DFT results

Formula  System  Theory  Remark  Result
H adsorbed on clean Ag(111), coverage 10.4 nm⁻²  removal of one surface atom as AgH(g), 0.86 nm^2 surface supercell  RPBE//r2SCAN+rVV10  not checked against measurements; an upper bound  ΔE_removal at the most favorable site found, with any ligands drawn from the surface 1.91 eV
periclase (MgO)  Pt(i) diffusion, path: the lowest for long-range travel, charge +2  DFT-HSE06  not checked against measurements  migration barrier 0.99 eV; pressure derivative of the migration barrier, dE_m/dP -1.0 Å3; biaxial strain sensitivity of the activation energy for migration, (001) plane, tension positive, signed minimum over orientations -23 meV/%; strain derivative of the migration barrier for biaxial strain in the (001) plane (tensile positive), maximum over orientations 87 meV/%; minimum strain derivative of the migration barrier over orientations, uniaxial stress along [110] (tensile strain positive) -24 meV/%; largest (most positive) strain coefficient of the migration energy among orientations, under uniaxial tension along [110] 107 meV/%
alpha-Al2O3  Zn(Al)–Zr(Al), charge -1, spin 1/2, about C1 symmetry, nucleus: O with 3 Al at 1.82 to 1.94 Å and 1 Zr at 2.09 Å, 2.09 Å from the atom with the most spin  r2SCAN on HSE06 geometries  in a test radical the isotropic part was over 25% off the all-electron value  isotropic hyperfine interaction with the oxygen-17 nucleus -3.41 MHz; ¹⁷O dipolar hyperfine coupling T (A∥ = a_iso + 2T) -5.14 MHz
bilayer of GaSe-type In2SeTe (Se-In-In-Te from the bottom) midway between AbbA BaaB and AbbA CbbC stacking  stacking listed bottom to top, anions in uppercase  rev-vdW-DF2  not checked against measurements; sensitive to the choice of valence shells  ΔE w.r.t. AbbA BaaB stacking 16.22 meV per unit cell; vdW gap d_vdW (atomic plane to atomic plane) 3.266 Å